Computed values

low quartz (silicon(IV) oxide), Ge_Si–C_O, in its lowest form at each charge by DD-r2SCAN (remark: not checked against measurements) -> acceptor ionization energy (-/0) 6.65 eV, pressure dependence of the (0/-1) level above E_V, d(E_T − E_V)/dP -6 meV/GPa, pressure coefficient of the depth of the (0/-1) charge transition level below the conduction band edge 135 meV/GPa
Al(CH3)3* → Al(CH3)2* + CH3* step on a mixed Al/Ir-terminated IrAl(110) slab carrying 2.9 co-adsorbed PF3 per nm², 1.02 nm² cell by harmonic transition-state theory on r2SCAN+rVV10//rev-vdW-DF2 (remark: the same calculation in rev-vdW-DF2 missed its lab check on clean surfaces' barriers; a bond is so stretched that an adsorbate may be little more than its pieces; no saddle, as the path falls straight to the products) -> log10 k_b (s⁻¹ per site, unit coverages) at 300 °C 6.6
4H-SiC [P63mc], C on Si's site next to Mg on Si's site, 4H polytype, charge 0, spin 1, on the hexagonal site of Si and the quasi-cubic site of Si, about C1 symmetry, nucleus: C with 3 Si at 1.85 to 1.86 Å, with the most spin by HSE (remark: the ground state is unsure) -> isotropic ¹³C hyperfine coupling constant 47.2 MHz, ¹³C anisotropic hyperfine parameter b (A∥ = a + 2b) 30.0 MHz, Voronoi spin population of the atom 0.730 electrons, s contribution to the site's PAW-sphere spin magnetisation 0.026 electrons, N_p↑ − N_p↓ in the atom's PAW sphere 0.368 electrons
gas-phase reaction Zr(OtBu)4 + H2O → Zr(OH)(OtBu)3 + tBuOH by PBE0-D3(BJ) (remark: not checked against measurements) -> reaction entropy change at 298 K, 1 bar 32 J/(mol K)
reaction N2H4* + I* → NH2NH* + HI* on the Cu(111) surface by r2SCAN+rVV10//rev-vdW-DF2 (remark: not checked against measurements) -> reaction energy relative to isolated adsorbed species, without coadsorbate interactions 1.74 eV
reaction Ru(PhEt)(chd)* → Ru(PhEt)* + chd* on Ru(10-15) precovered with 5.9 O per nm², 1.69 nm² cell, PhEt: ethylbenzene, chd: 1,3-cyclohexadiene by harmonic transition-state theory on r2SCAN+rVV10//rev-vdW-DF2 (remark: the same calculation in rev-vdW-DF2 missed its lab check on clean surfaces' barriers; the barrier may be far too high, as the path may not begin at the reactant's lowest pose; the layer rearranges into a higher form than its reference, and a lower one may exist; the search may have missed a lower arrangement of the layer; only an estimate, as no saddle converged; may be too fast, as any rise to the separated fragments isn't counted) -> log10 γ (reaction probability per gas-phase collision with the surface, no blocking by the layer, 300 °C) 0.0
amorphous HfO2 with 6.7 OH per nm², surface Hf atom (bonded to 6 O, and to Cl of the adsorbate; 3.1 Å below the adsorbate-free surface's top heavy atom) beside the adsorbed product of the step O-H* + TaCl5 → O-TaCl4* + HCl, coverage 0.84 per nm² by PBEsol ΔSCF on r2SCAN+rVV10 geometries (remark: its lab check passed, but had no case like this; one small patch, and a learned potential made the glass; the product may have lower forms; less sure for a transition metal in a compound) -> Hf 4f7/2 chemical shift referenced to the substrate's own Hf 4f7/2 line 0.48 eV
monoclinic gallia, Se_O defect, on the O site with 3 Ga neighbours at a mean 1.91 Å, net spin 1 μB at charge +1 and 0 μB at charge 0 by HISS + one-dimensional multiphonon theory with HSE06 coupling (remark: one charge is never the lowest (negative U); the host also self-traps holes; such values missed their lab check badly, and real capture can be far faster) -> σ_p(T = 300 K) for direct multiphonon capture of a hole at a defect of charge 0 2.4e-17 cm²
C2H2* on Ir(100) by rev-vdW-DF2 (remark: this method missed its lab check on binding energies) -> adsorption Gibbs free energy ΔG_ads(T, p) at T = 200 °C and p = 10 Pa, harmonic approximation -2.44 eV, adsorption Gibbs free energy ΔG_ads(T, p) at T = 300 °C and p = 10 Pa, harmonic approximation -2.18 eV, adsorption Gibbs free energy ΔG_ads(T, p) at T = 400 °C and p = 10 Pa, harmonic approximation -1.92 eV
TiAlN2 [I41/amd], I migration by the interstitial mechanism, at rest I takes a site of N and pushes that atom out, at the highest saddle for diffusion in three dimensions, I next to 4 N and 2 Al and 2 Ti, host Al displaced off the lattice sites by r²SCAN -> Bader charge on I 0.08 e, V_Bader(I) 17.3 Å³
hafnium metal(11-20) [P63/mmc, #194], 16.0 Å slab, relaxed in the 1×1 cell, cut between atomic planes 1.60 Å apart, for the outermost Hf atom by r²SCAN (remark: r2SCAN probably overstates the clean faces' magnetism) -> atomic displacement along the outward surface normal from the bulk-truncated position -0.15 Å, lateral atomic relaxation from the bulk-truncated position 0.14 Å, Bader charge -0.31 e, d_min(Hf-Hf) 2.986 Å
EtCpH adsorbed on the Rh(100) surface, EtCpH: 1-ethylcyclopentadiene by rev-vdW-DF2 (remark: this method missed its lab check) -> adsorbate binding energy (negative = attractive) -2.67 eV, reaction energy of formation from gaseous CH4 and gaseous H2 4.44 eV